First-principles data

We ran PET-OMAD-S (machine-learned potential) on TiAlSi (space group Cmcm) and found that its volume per atom is 14.7 Å³ per atom.